Calculated properties

Compound	Symmetry	Case	Method	Remark	Result	expt.
SnBi2PbO6	R3	-	DFT-LDA	without LO-TO splitting	highest phonon wavenumber at q = 0 (without LO–TO splitting) 550 cm⁻¹	-
Ba2ErSbO6	Fm-3m	-	sX-LDA	-	largest single-site spin moment (m_max) 2.926 μB	-
ZnNiPdLa	R3m	-	r2SCAN meta-GGA	-	lowest zone-centre optic mode frequency (negative when imaginary) 76.48 cm⁻¹	-
ordered Ga0.75Al0.25P0.75Sb0.25	R3m	on the lattice of Ga3AlP3As	PET-OMat-S (machine-learned potential)	-	lowest zone-centre optic mode frequency (negative when imaginary) 40.26 cm⁻¹	-
BaGe2	I4_1/amd	on the lattice of BaSi2	r²SCAN-L	-	mean density of states in a window of roughly ±0.2 eV centred on E_F 0.339 states/eV per atom	-
Mo5NbZr2	C2/m	on the lattice of Ti2NbMo5	r2SCAN meta-GGA	-	λ_ep 0.528; electronic MFP λ_e (T = 300 K) 8.220 nm	-
SnMg4Se2Te3	R3m	-	GGA-PBEsol	without LO-TO splitting	highest phonon wavenumber at q = 0 (without LO–TO splitting) 287 cm⁻¹	-
Ta2NbC2	R-3m	-	RPA@r²SCAN	-	formation energy per atom -0.70 eV per atom	-
BiTaTi2	P4/mmm	-	DFT-LDA	-	formation energy per atom -0.15 eV per atom	-
hexagonal WC	P-6m2	-3% biaxial strain in the (11-20) plane	HSE06 hybrid DFT	-	computed E_g 0.00 eV	unstrained WC (P-6m2): band gap 0 eV (a metal, no gap)
Mg3Zr2TiN6	C2/m	-	PET-OMAD-S (machine-learned potential)	-	shear sound speed (polycrystalline) 5.180 km/s; θ_D from elastic constants 772.1 K	-
AlLuY2O	P4/mmm	-	r2SCAN meta-GGA	without LO-TO splitting	highest phonon wavenumber at q = 0 (without LO–TO splitting) 419 cm⁻¹	-
In2TaTi3	P-3m1	-	r²SCAN+SOC	-	mean density of states in a window of roughly ±0.2 eV centred on E_F 0.712 states/eV per atom	-
Ta5Mo3	Pmm2	-	GGA-PBEsol	without LO-TO splitting	highest phonon wavenumber at q = 0 (without LO–TO splitting) 246 cm⁻¹	-
perovskite ScGdO3	-	-3% uniaxial strain along [001], other dimensions held	r2SCAN meta-GGA	-	magnetization M 1.40 μB per atom	-
NaLiZnSe2	P3m1	-	HSE06 hybrid DFT	-	computed smallest direct gap 2.249 eV	-
TiKCsF6	P312	-	GGA-PBEsol	-	formation energy per atom -3.27 eV per atom	-
ScIn2Te2S2	Cm	-	GGA-PBEsol	-	formation energy per atom -0.75 eV per atom	-
CsRbSn2O3	R-3m	at 4.5 GPa	HSE06 hybrid DFT	-	computed E_g 1.35 eV	-
Pd2CaAsP3	Imm2	+2.4% biaxial strain in the (001) plane	r2SCAN meta-GGA	-	longest Pd bond length in the first coordination shell 2.848 angstrom; out-of-plane strain normal to (001) -1.440 %	-
LuClI2	P2_1/m	-	mTASK	doubtful	harmonic mean of the directional hole effective masses 0.666 m_e	-
ZrIn2ZnN4	I-4	-	r2SCAN meta-GGA	doubtful	harmonic mean of the directional hole effective masses 1.796 m_e	-
Cu2Pt3W	P4/mmm	-	EAM (force field)	doubtful: it relaxed to a cell whose proportions differ from the given one's by over 8%	B_0 192 GPa	-
ZrZnGa2	P4/mmm	-	r²SCAN+SOC	-	mean atomic volume 16.5 Å³ per atom	-